With RPBE//rev-vdW-DF2, we obtain for CH2CHCHCH2 adsorbed on Ru(10-11) (lateral cell area: 0.93 nm²) a ΔE_ads per adsorbate (mean, 1.1 nm^-2, negative = exothermic) of -1.27 eV, a ΔE_ads per adsorbate (mean, 2.2 nm^-2, negative = exothermic) of -1.12 eV, a ΔE_ads per adsorbate (mean, 3.2 nm^-2, negative = exothermic) of -0.86 eV and a ΔE_ads per adsorbate (mean, 4.3 nm^-2, negative = exothermic) of -0.18 eV.

With r2SCAN+rVV10//rev-vdW-DF2, we obtain for an adlayer of NO on Si-terminated CoSi2(111) (1.12 nm² cell) (remark: not checked against measurements; the surface itself rearranges) a ΔE_ads per adsorbate (mean, 9.9 nm^-2, negative = exothermic) of -1.99 eV, a ΔE_ads per adsorbate (mean, 10.8 nm^-2, negative = exothermic) of -1.93 eV and a ΔE_ads per adsorbate (mean, 11.7 nm^-2, negative = exothermic) of -1.70 eV.

With rev-vdW-DF2, we obtain for CO-covered Ni-terminated δ-Ni2Si(100), indexed with b < a < c (lateral cell area: 1.05 nm²) (remark: not checked against measurements; at best metastable in rev-vdW-DF2; a forced packing, past saturation) a ΔE_ads per adsorbate (mean, 15.3 nm^-2, negative = exothermic) of -0.62 eV.

With optB88-vdW//rev-vdW-DF2, we obtain for PF3(ads) on RuAl(110), mixed Al–Ru termination (lateral cell area: 1.01 nm²) (remark: not checked against measurements; a forced packing, past saturation) a ΔE_ads per adsorbate (mean, 6.9 nm^-2, negative = exothermic) of -1.19 eV.

With optB88-vdW//rev-vdW-DF2, we obtain for NO adsorbed on W(110) (lateral cell area: 1.14 nm²) a ΔE_ads per adsorbate (mean, 7.0 nm^-2, negative = exothermic) of -3.55 eV, a ΔE_ads per adsorbate (mean, 8.8 nm^-2, negative = exothermic) of -3.22 eV, a ΔE_ads per adsorbate (mean, 10.5 nm^-2, negative = exothermic) of -2.92 eV, a ΔE_ads per adsorbate (mean, 14.1 nm^-2, negative = exothermic) of -2.57 eV and a ΔE_ads per adsorbate (mean, 15.8 nm^-2, negative = exothermic) of -2.28 eV.

With rev-vdW-DF2, we obtain for NH3 adsorbed on Mo(111) (lateral cell area: 1.2 nm²) a ΔE_ads per adsorbate (mean, 0.8 nm^-2, negative = exothermic) of -1.09 eV, a ΔE_ads per adsorbate (mean, 3.3 nm^-2, negative = exothermic) of -0.98 eV, a ΔE_ads per adsorbate (mean, 5.8 nm^-2, negative = exothermic) of -0.86 eV, a ΔE_ads per adsorbate (mean, 7.5 nm^-2, negative = exothermic) of -0.74 eV and a ΔE_ads per adsorbate (mean, 9.2 nm^-2, negative = exothermic) of -0.62 eV.

With r2SCAN+rVV10//rev-vdW-DF2, we obtain for a cod adlayer on Ir(211) (1.09 nm² cell, cod: 1,5-cyclooctadiene) (remark: not checked against measurements) a ΔE_ads per adsorbate (mean, 0.9 nm^-2, negative = exothermic) of -3.78 eV, a ΔE_ads per adsorbate (mean, 1.8 nm^-2, negative = exothermic) of -3.51 eV and a ΔE_ads per adsorbate (mean, 2.7 nm^-2, negative = exothermic) of -2.83 eV.

Calculations on AlCl adsorbed on Al-terminated θ-CuAl2(001) (lateral cell area: 1.46 nm²) with rev-vdW-DF2 (remark: not checked against measurements; at best metastable in rev-vdW-DF2) yield a ΔE_ads per adsorbate (mean, 10.9 nm^-2, negative = exothermic) of -1.58 eV.

Calculations on a layer of CH3 adsorbed on the silicon-terminated (210) face of TiSi (indexed with b < c < a) (lateral cell area: 0.97 nm²) with RPBE//rev-vdW-DF2 (remark: not checked against measurements) yield a ΔE_ads per adsorbate (mean, 1.0 nm^-2, negative = exothermic) of -1.43 eV.

Calculations on NO-covered Si-terminated Mo5Si3(110) (lateral cell area: 1.01 nm²) with RPBE//rev-vdW-DF2 (remark: not checked against measurements; the surface itself rearranges; at best metastable in rev-vdW-DF2) yield a ΔE_ads per adsorbate (mean, 11.9 nm^-2, negative = exothermic) of -0.93 eV and a ΔE_ads per adsorbate (mean, 14.9 nm^-2, negative = exothermic) of -0.67 eV.

With rev-vdW-DF2, we obtain for a layer of NO adsorbed on the scandium/silicon-terminated (010) facet of ScSi (indexed with c < a < b) (lateral cell area: 1.16 nm²) (remark: not checked against measurements; at best metastable in rev-vdW-DF2) a ΔE_ads per adsorbate (mean, 0.9 nm^-2, negative = exothermic) of -3.46 eV.

Calculations on NO/γ-TiAl(110) (Al-terminated) (lateral cell area: 1.37 nm²) with RPBE//rev-vdW-DF2 (remark: not checked against measurements) yield a ΔE_ads per adsorbate (mean, 0.7 nm^-2, negative = exothermic) of -2.85 eV and a ΔE_ads per adsorbate (mean, 2.9 nm^-2, negative = exothermic) of -2.64 eV.

With optB88-vdW//rev-vdW-DF2, we obtain for CH3-covered Si-terminated NiSi2(111) (lateral cell area: 1.15 nm²) (remark: not checked against measurements; the surface itself rearranges) a ΔE_ads per adsorbate (mean, 8.7 nm^-2, negative = exothermic) of -2.32 eV and a ΔE_ads per adsorbate (mean, 9.5 nm^-2, negative = exothermic) of -2.15 eV.

Calculations on AlF(ads) on CoAl(110), mixed Al–Co termination (lateral cell area: 0.91 nm²) with r2SCAN+rVV10//rev-vdW-DF2 (remark: not checked against measurements; the surface itself rearranges; the slab's lower magnetic state isn't used) yield a ΔE_ads per adsorbate (mean, 15.4 nm^-2, negative = exothermic) of -2.53 eV.

With rev-vdW-DF2, we obtain for an adlayer of tmeda on Ni/Si-terminated NiSi(111) (1.54 nm² cell, tmeda: tetramethylethylenediamine) (remark: not checked against measurements) a ΔE_ads per adsorbate (mean, 0.6 nm^-2, negative = exothermic) of -1.80 eV, a ΔE_ads per adsorbate (mean, 1.3 nm^-2, negative = exothermic) of -1.58 eV, a ΔE_ads per adsorbate (mean, 1.9 nm^-2, negative = exothermic) of -1.33 eV and a ΔE_ads per adsorbate (mean, 2.6 nm^-2, negative = exothermic) of -1.25 eV.

With optB88-vdW//rev-vdW-DF2, we obtain for an adlayer of C2H4 on Rh(211) (1.07 nm² cell) a ΔE_ads per adsorbate (mean, 0.9 nm^-2, negative = exothermic) of -1.56 eV, a ΔE_ads per adsorbate (mean, 1.9 nm^-2, negative = exothermic) of -1.57 eV, a ΔE_ads per adsorbate (mean, 2.8 nm^-2, negative = exothermic) of -1.57 eV, a ΔE_ads per adsorbate (mean, 3.7 nm^-2, negative = exothermic) of -1.43 eV, a ΔE_ads per adsorbate (mean, 4.7 nm^-2, negative = exothermic) of -1.33 eV and a ΔE_ads per adsorbate (mean, 5.6 nm^-2, negative = exothermic) of -1.25 eV.